Simulation summary

HSE06 predicts that LiNaO₄SiSr (I4̄, No. 82) has an E_form of -2.65 eV/atom.